HSE06, intrinsic part, bands filled at 300 K predicts that hexagonal Laves phase HfAl2 has a HSE06 SHC of -1001 ħ/e S/cm and a SHC for spin along the spin-current direction (HSE06) of 71 ħ/e S/cm.